| crystal | case | theory | remark | ¹¹⁵In NMR quadrupolar coupling parameter C_Q [MHz] |
|---|---|---|---|---|
| amorphous InGaZnO4 | In atom (bonded to 5 O; 3.79 Å from the defect) at an O vacancy holding two H (charge 0; as two H on metals; the missing O was bonded to 1 In and 2 Ga; nearest metals Ga at 2.0 Å, Ga at 2.0 Å, In at 2.4 Å, Zn at 2.9 Å and Zn at 3.0 Å) | HSE06 on r2SCAN geometries | such values missed their lab check, which had only other elements; a learned potential made the glass | -191 |